Calculated properties

[r²SCAN+rVV10] GeH (P-3m1): bulk modulus = 25 GPa